Calculated properties

We ran r²SCAN+rVV10 on the reaction O-H* + SiMe2(OMe)2 → O-SiMe2(OMe)* + MeOH (first ligand exchange) on hydroxylated α-cristobalite SiO2(101) (single silanols, 4.9 OH/nm²) (1.63 nm² supercell) and found that its length of the new Si-O bond in the product is 1.65 Å and its length of the new H-O bond in the product is 0.97 Å.